First-principles data

[r2SCAN+U] Cu3MgFe2O8 (No. 166) (remark: may be too low, without LO-TO splitting): highest phonon frequency = 662 cm-1
[r2SCAN meta-GGA] BaCa(SeO4)2 (R-3): isochoric specific heat at 298 K = 0.483 J/(g K)